First-principles data

formula, space group, case, functional, remark, solute-vacancy binding energy (positive if they attract) [eV]
Ru2Al3, "I4/mmm, No. 139", "vacancy-mediated potassium diffusion, on Ru's site, paired with a vacancy of Ru", optB86b-vdW on r²SCAN geometries, not checked against measurements; may not be converged with the cell's size, 1.94
NiSi2, Fm-3m, "Ir migration by the vacancy mechanism, starting from Ir on Si's site and a vacancy of Si, whose lowest pair has Ir moved to Ni's site", RPBE on r²SCAN geometries, not checked against measurements; may not be converged with the cell's size; the host rearranges differently round the pair and the lone vacancy, 0.11
TiN, Fm-3m, "K migration by the vacancy mechanism, on Ti's site, paired with a vacancy of Ti", r2SCAN, not checked against measurements, 0.01
TiSi, "Pnma, No. 62", "vacancy-mediated iron diffusion, on Ti's site, paired with a vacancy of Ti, axes b < c < a", PBEsol on r²SCAN geometries, not checked against measurements, 0.35
MoC, P-6m2, "Bi migration by the vacancy mechanism, on C's site, paired with a vacancy of C", r2SCAN, not checked against measurements, 0.49
NiSi, "Pnma, No. 62", "vacancy-mediated potassium diffusion, on Si's site, paired with a vacancy of Si, axes b < a < c", RPBE on r²SCAN geometries, not checked against measurements; the host rearranges differently round the pair and the lone vacancy, 0.90
NbSi2, "P6_222, No. 180", "vacancy-mediated germanium diffusion, on Si's site, paired with a vacancy of Si", PBEsol on r²SCAN geometries, not checked against measurements, 0.17
RuSi, Pm-3m, "Sb migration by the vacancy mechanism, starting from Sb on Ru's site and a vacancy of Ru, whose lowest pair has Sb moved to Si's site", optB86b-vdW on r²SCAN geometries, not checked against measurements; may not be converged with the cell's size; the host rearranges differently round the pair and the lone vacancy, 0.64
TiSi2, "Cmcm, No. 63", "vacancy-mediated platinum diffusion, on Si's site, paired with a vacancy of Si, axes a < c < b", optB86b-vdW on r²SCAN geometries, not checked against measurements, -0.18
RhAl, "Pm-3m, No. 221", "vacancy-mediated rhenium diffusion, on Al's site, paired with a vacancy of Al", PBEsol on r²SCAN geometries, not checked against measurements, 0.08
Ni3Si, Pm-3m, "Cd migration by the vacancy mechanism, on Ni's site, paired with a vacancy of Ni", RPBE on r²SCAN geometries, not checked against measurements, 0.45
Ni2Al3, "P-3m1, No. 164", "vacancy-mediated magnesium diffusion, starting from Mg on Ni's site and a vacancy of Ni, whose lowest pair has Mg moved to Al's site", PBEsol on r²SCAN geometries, not checked against measurements; the host rearranges differently round the pair and the lone vacancy, 0.48
ZrSi2, "Cmcm, No. 63", "vacancy-mediated cadmium diffusion, on Si's site, paired with a vacancy of Si, axes c < a < b", RPBE on r²SCAN geometries, not checked against measurements, -0.14
NbC, "Fm-3m, No. 225", "vacancy-mediated indium diffusion, on C's site, paired with a vacancy of C", RPBE on r²SCAN geometries, not checked against measurements; the ideal crystal is unstable in this method, -0.05
IrAl, "Pm-3m, No. 221", "vacancy-mediated sodium diffusion, on Ir's site, paired with a vacancy of Ir", RPBE on r²SCAN geometries, not checked against measurements, 0.01
WC, P-6m2, "Y migration by the vacancy mechanism, on W's site, paired with a vacancy of W", RPBE on r²SCAN geometries, not checked against measurements; may not be converged with the cell's size, 1.44
HfC, Fm-3m, "Zn migration by the vacancy mechanism, on C's site, paired with a vacancy of C", r2SCAN, not checked against measurements, 0.13
RuTi, Pm-3m, "Au migration by the vacancy mechanism, on Ti's site, paired with a vacancy of Ti", PBEsol on r²SCAN geometries, not checked against measurements; may not be converged with the cell's size, -0.41
Ti2AlC, "P6_3/mmc, No. 194", "vacancy-mediated platinum diffusion, on Al's site, paired with a vacancy of Al", PBEsol on r²SCAN geometries, not checked against measurements, 0.23
NbAl3, I4/mmm, "Bi migration by the vacancy mechanism, on Al's site, paired with a vacancy of Al", PBEsol on r²SCAN geometries, not checked against measurements, 0.83
OsAl, "Pm-3m, No. 221", "vacancy-mediated potassium diffusion, on Os's site, paired with a vacancy of Os", r2SCAN, not checked against measurements, 0.80
Ta2N, "P-31m, No. 162", "vacancy-mediated magnesium diffusion, on Ta's site, paired with a vacancy of Ta", optB86b-vdW on r²SCAN geometries, not checked against measurements, 0.03
NbB2, P6/mmm, "Re migration by the vacancy mechanism, on Nb's site, paired with a vacancy of Nb", r2SCAN, not checked against measurements; the ideal crystal is unstable in this method, 0.15
ZrN, "Fm-3m, No. 225", "vacancy-mediated palladium diffusion, on N's site, paired with a vacancy of N", r2SCAN, not checked against measurements, 0.03
RhSi, "Pnma, No. 62", "vacancy-mediated yttrium diffusion, on Rh's site, paired with a vacancy of Rh, axes b < a < c", RPBE on r²SCAN geometries, not checked against measurements; may not be converged with the cell's size; the host rearranges differently round the pair and the lone vacancy, 1.38
MoN, "Pnma, No. 62", "vacancy-mediated niobium diffusion, on Mo's site, paired with a vacancy of Mo, axes b < c < a", RPBE on r²SCAN geometries, "not checked against measurements; the perfect host can distort, which makes this less sure", 0.19
V2AlC, "P6_3/mmc, No. 194", "vacancy-mediated bismuth diffusion, on Al's site, paired with a vacancy of Al", optB86b-vdW on r²SCAN geometries, not checked against measurements; may not be converged with the cell's size, 0.62
Ta2AlC, P63/mmc, "Nb migration by the vacancy mechanism, on Al's site, paired with a vacancy of Al", PBEsol on r²SCAN geometries, not checked against measurements, -0.06
Mo2C, "Pbcn, No. 60", "vacancy-mediated magnesium diffusion, on Mo's site, paired with a vacancy of Mo, axes a < c < b", r2SCAN, not checked against measurements, 0.22
Ti2N, P42/mnm, "Re migration by the vacancy mechanism, on Ti's site, paired with a vacancy of Ti", PBEsol on r²SCAN geometries, not checked against measurements, 0.37
NbN, "P-6m2, No. 187", "vacancy-mediated beryllium diffusion, on N's site, paired with a vacancy of N", r2SCAN, not checked against measurements, 0.46
TiAl3, "I4/mmm, No. 139", "vacancy-mediated iridium diffusion, starting from Ir on Al's site and a vacancy of Al, whose lowest pair has Ir moved to Ti's site", PBEsol on r²SCAN geometries, not checked against measurements; the host rearranges differently round the pair and the lone vacancy, 0.37